Computed values

Within DFT (r2SCAN), N5 Tm4 Zr1 (I4/m) is found to have a shear modulus of 157 GPa and an elastic modulus (E) of 375 GPa.
Co1 P1 Zr1 (Pnma) was studied in DFT (r2SCAN), where its shear modulus equals 124 GPa and its elastic modulus (E) equals 309 GPa.
Ga1 N5 O14 (C2) was studied in r2SCAN+rVV10, where its shear modulus equals 9 GPa and its elastic modulus (E) equals 23 GPa.
Cu2 Hg1 Pb1 S3 Te1 (Cm) was studied in DFT (r2SCAN), where its shear modulus equals 18 GPa and its elastic modulus (E) equals 49 GPa.
Within r2SCAN+U, α-quartz-type FePO4 is found to have a shear modulus of 18 GPa and an elastic modulus (E) of 44 GPa.
Co1 Se4 V2 (C2/m) was studied in DFT (PBEsol), where its shear modulus equals 68 GPa and its elastic modulus (E) equals 171 GPa.
NiPd3Si4 (P21/m) was studied in DFT (r2SCAN), where its shear modulus equals 70 GPa and its elastic modulus (E) equals 185 GPa.
Within DFT (r2SCAN), B3 Ta1 V1 (Cmcm) is found to have a shear modulus of 236 GPa and an elastic modulus (E) of 563 GPa.
Nb1 P1 V1 (Pnma) was studied in DFT (r2SCAN), where its shear modulus equals 122 GPa and its elastic modulus (E) equals 311 GPa.
Within r2SCAN+rVV10, SrIF (P4/nmm) is found to have a shear modulus of 17 GPa and an elastic modulus (E) of 41 GPa.
Within r2SCAN+U, Na2 Ni1 O2 (Cmc2_1) is found to have a shear modulus of 32 GPa and an elastic modulus (E) of 84 GPa.
Within DFT (r2SCAN), Ba1 O8 Ru2 (C2/m) is found to have a shear modulus of 12 GPa and an elastic modulus (E) of 31 GPa.
Within DFT (r2SCAN), Hf2 N4 Zr1 (Pnma) is found to have a shear modulus of 121 GPa and an elastic modulus (E) of 302 GPa.
Within DFT (r2SCAN), Ir1 Ru2 (Cmcm) is found to have a shear modulus of 196 GPa and an elastic modulus (E) of 496 GPa.
Within DFT (r2SCAN), BaNb15N20 (Cm) is found to have a shear modulus of 82 GPa and an elastic modulus (E) of 206 GPa.
Within r2SCAN+U+rVV10, Au2 Mg1 O4 (I4_1/amd) is found to have a shear modulus of 28 GPa and an elastic modulus (E) of 75 GPa.
B2 Li1 Mn1 O5 (P2_1/c) was studied in r2SCAN+U, where its shear modulus equals 42 GPa and its elastic modulus (E) equals 103 GPa.
Within r2SCAN+rVV10, Ga4 La1 Mg1 (P6/mmm) is found to have a shear modulus of 36 GPa and an elastic modulus (E) of 91 GPa.
Within DFT (r2SCAN), Ac3 In1 Pt8 (R3m) is found to have a shear modulus of 36 GPa and an elastic modulus (E) of 98 GPa.
Ca35 N12 Pd1 Te18 (P1) was studied in DFT (r2SCAN), where its shear modulus equals 32 GPa and its elastic modulus (E) equals 80 GPa.
Bi1 Hf1 (Cmcm) was studied in DFT (r2SCAN), where its shear modulus equals 54 GPa and its elastic modulus (E) equals 136 GPa.
Ir1 Y1 Zn2 (Cmcm) was studied in DFT (r2SCAN), where its shear modulus equals 31 GPa and its elastic modulus (E) equals 83 GPa.
Within r2SCAN+rVV10, Sm10Sb3Te3 (P-62m) is found to have a shear modulus of 38 GPa and an elastic modulus (E) of 97 GPa.
Within r2SCAN+U+rVV10, NiS2O6F2 (P-3) is found to have a shear modulus of 22 GPa and an elastic modulus (E) of 51 GPa.